First-principles data

| formula | symmetry | system | theory | result |
|---|---|---|---|---|
| rhombohedral NaInNb(PO4)3 | R-3, no. 148 | temperature: 300 | Boltzmann equation in the hybrid HSE06 | HSE06 lattice thermal conductivity κ_lat at 300 K, averaged over x, y and z 1.17 W/m-K; min. principal κ_L (300 K, BTE, HSE06) 0.97 W/m-K; κ_L,max/κ_L,min at 300 K (HSE06, BTE) 1.31; average phonon linewidth as a percentage of frequency at 300 K from a BTE calculation at the HSE06 level 7.88 %; off-diagonal share of the lattice thermal conductivity at 300 K in an HSE06 BTE calculation 52.99 % |
| sulvanite-type Cu3TaTe4 | - | - | HSEsol | volume per atom 25.8 Å³ per atom |
| Mg2HgSe3 | Cc | - | Boltzmann equation in r2SCAN+rVV10 | mean phonon Γ/ω (r2SCAN+vdW, 300 K) 2.9 %; directionally averaged lattice thermal conductivity κ_L at 300 K from the r2SCAN phonon BTE 1.27 W/m-K |
| tetragonal CuAl3Sb2Te2 | P-4m2, no. 115 | - | HSE06 with spin-orbit coupling where it matters, over all directions | effective mass of electrons 0.25 m0 |
| rhombohedral ordered Mg0.8Cd0.2S | R3m, no. 160 | - | HSE06 | net spin moment 0.00 μB per atom |
| hexagonal CsPd2Sb | P63/mmc, no. 194 | - | r2SCAN+rVV10 | net spin moment 0.00 μB per atom |
| tetragonal InSn2Br5 (001) | I4/mcm, no. 140 | - | r2SCAN+rVV10 | surface energy per unit area 0.19 J m⁻² |
| tetragonal MnNi2 | I41/amd, no. 141 | - | r2SCAN+DMFT at 600 K with a fixed double counting | sensitivity of the electrical resistivity to a factor-of-ten decrease in the assumed scattering rate 14 %; paramagnetic-state power factor at 600 K from dynamical mean-field theory 4.7 μW/(cm K²); paramagnetic-state electron thermal conductivity at 600 K from dynamical mean-field theory 14.8 W/m-K |